the gas-phase reaction GeCl(NH2)3 → Ge(NH2)3 + Cl was studied in PBE0-D3(BJ), where its d<sub>reactant</sub>(Ge-Cl), leaving ligand equals 2.188 Å, its total Mayer-Wiberg bond order to the leaving ligand equals 0.76, its relaxed force constant of the bond that breaks equals 199 N/m, its sum of Bader atomic charges over the leaving ligand in the reactant equals -0.62 e and its D<sub>e</sub> to unrelaxed fragments equals 427 kJ/mol. the clean p(2×2)-reconstructed Ge(100) surface with asymmetric (buckled) dimers after uptake of 1.6 O atoms/nm² (1.28 nm² supercell) was studied in r²SCAN+rVV10 (remark: a rebuilt layer, which a real surface needn't reach; this method missed its lab check on level shifts), where its surface-modification-induced change in vacuum level relative to the electrostatic potential at the slab center equals 0.22 eV. A substitutional S impurity at the O site in IGZO (InGaZnO<sub>4</sub>) (P2/m) (ordered cation arrangement, at the O site with 2 Ga and 2 Zn nearest neighbours, mean distance 1.99 Å, net magnetization 1 μB in charge state +3 and 0 μB in charge state +2, metastable structure in charge state +3) was studied in hybrid DFT (HSE06) (remark: one charge is never the lowest (negative U); an unsure charge correction; such energies were too low in their lab check), where its E<sub>em</sub>^vert (e⁻ capture, initial q = +3) equals 1.80 eV and its vertical optical transition energy for hole ionization at q = +3 equals 1.22 eV. the gas-phase reaction NiF2 + SiH4 → NiHF + SiH3F was studied in CCSD(T)//PBE0-D3(BJ) (remark: not checked against measurements; the program warned about an electronic state; oxidative addition wasn't searched), where its single-step enthalpy of the transition state relative to separated reactants at 298 K equals -4.1 kJ/mol. Within DFT-PBEsol, the fcc Ir(111) – a-TaN – fcc Ir(111) junction, a-TaN melt-quenched and about 5 Å thick (most stable of 3 small realizations, stack listed from the bottom, parallel close-packed rows, two leads twin-related) (remark: the same calculation in r2SCAN missed its lab check; a learned potential made the glass) is found to have a rigid-separation work at the weakest cleavage plane of 2.68 J m⁻², a work of separation after relaxation at the weakest rigid cleavage plane of 1.33 J m⁻², a rigid W<sub>sep</sub> at the lower Ir/TaN interface of 5.95 J m⁻² and a rigid-cut work of separation, TaN/upper Ir of 6.08 J m⁻². cyclo[CH(SiH<sub>2</sub>)CHCHCHCH]/IrSi(011), Si-terminated (axes b < a < c) was studied in optB88-vdW//rev-vdW-DF2 (remark: the same calculation in rev-vdW-DF2 missed its lab check), where its formation energy referenced to gas-phase SiH<sub>4</sub>, CH<sub>4</sub> and H<sub>2</sub> equals 3.49 eV. the elementary step CF<sub>3</sub>C(O)CC(O)CF<sub>2</sub>O* + * → CF<sub>3</sub>C(O)CC(O)CFO* + F* on Cu(111) was studied in rev-vdW-DF2 (remark: this method missed its lab check), where its E<sub>a</sub> from the adsorbed reactant equals 0.25 eV. tetragonal (P42/nmc) HfO2 with Al on 3.12% of the cation sites, Sc on 3.12% of the cation sites and compensating vacancies on 1.56% of the O sites (stress-free, one quasi-random Hf30AlScO63 cell) was studied in DFT-PBEsol (remark: not checked against measurements; the tetragonal cell is distorted, and is tetragonal only on average), where its shortest pseudocubic lattice parameter equals 5.050 Å, its median of the three pseudocubic lattice parameters equals 5.074 Å and its longest pseudocubic lattice constant equals 5.162 Å. Within RPBE-D3//r²SCAN+rVV10, SiCl4 adsorbed on amorphous SiO2 with 4.1 OH per nm² (coverage 0.69 per nm², intact) (remark: the same calculation in r2SCAN+rVV10 missed its lab check; one small patch, and a learned potential made the glass; the surface is metastable, as it has a lower form) is found to have an electronic adsorption energy ΔE<sub>ads</sub>, exothermic negative of -0.60 eV. Within transition-state theory on HSE06-D3(BJ)//r²SCAN+rVV10, the reaction SiH3CH3(g) → SiH2CH3* + H* (dissociative adsorption) at the two atoms of one dimer (bare Si and bare Si) on clean Si0.25Ge0.75(001)-2×1, strained to the lattice of Si (−3.0%) (2.36 nm² cell) (remark: r2SCAN+rVV10 missed its lab check on barriers; one random arrangement of the alloy) is found to have a log10 of the gas-surface reaction rate in s⁻¹ per free site at a reactant gas pressure of 1 Torr and 300 °C of 3.7, a log10 of the gas-surface reaction rate in s⁻¹ per free site at a reactant gas pressure of 1 Torr and 400 °C of 3.4, a log10 of the gas-surface reaction rate in s⁻¹ per free site at a reactant gas pressure of 1 Torr and 500 °C of 3.2, a log₁₀ of the first-order rate constant for reaction from the adsorbed state, in s⁻¹, at 300 °C of 9.2, a log₁₀ of the first-order rate constant for reaction from the adsorbed state, in s⁻¹, at 400 °C of 9.6 and a log₁₀ of the first-order rate constant for reaction from the adsorbed state, in s⁻¹, at 500 °C of 9.9. Within PW6B95-D3(BJ)//ωB97X-D3(BJ), gas-phase abstraction from MoOCl<sub>4</sub> by SiCl<sub>3</sub> to form MoOCl<sub>3</sub> and SiCl<sub>4</sub> (remark: the same calculation in ωB97M-V missed its lab check on transition metals' reaction enthalpies) is found to have a ΔH of reaction at 298 K of -250.5 kJ/mol. A surface W atom (bonded to 10 W, and to O of the adsorbate; level with the adsorbate-free surface's top heavy atom; one of 2 alike) beside reacted MoOCl4 (split into Cl2Mo (on W), O (on W) and 2 × Cl (on W)) on bare W(110) (coverage 0.88 per nm²) was studied in RPBE ΔSCF on r²SCAN+rVV10 geometries (remark: its lab check passed, but had no case like this; other products may be lower), where its W 4f7/2 core-electron binding energy (CEBE) from E<sub>F</sub> on a scale anchored to one measured line equals 31.41 eV and its XPS chemical shift of W 4f7/2 from the substrate component equals 0.02 eV.